Calculated properties

Fe₂Ni (No. 139), -1.6% isotropic strain within the (001) plane / MACE-MPA-0 (machine-learned potential) / cell volume per atom 11.4 Å³/atom
TaWC (P3m1) / DFT (PBEsol) / cell volume per atom 12.9 Å³/atom